Simulation summary

Within vdW-DF-cx, TmTe<sub>5</sub> [Cmcm] (remark: 4f moments left out) is found to have a magnetic moment of 0.00 μ_B/atom.
Within r2SCAN+rVV10, YSnGe [Cmcm] is found to have a magnetic moment of 0.00 μ_B/atom.